Simulation summary

| crystal | functional | remark | result |
|---|---|---|---|
| elementary step CH₃C(CH₃)C(CH₃)CH₃* → CH₃C(CH₂)C(CH₃)CH₃* + H* on the Ru/Si-terminated (110) surface of RuSi in the CsCl structure type | RPBE//rev-vdW-DF2 | - | energy of the transition state relative to the gas-phase reactant 1.74 eV |
| gas-phase dissociative ionization e⁻ + SiMe3(OiPr) → SiMe3 + OiPr⁺ (rearranged) + 2 e⁻ | PBE0-D3(BJ)//ωB97X-D3(BJ) | not checked against measurements | thermochemical threshold energy at 0 K 10.47 eV |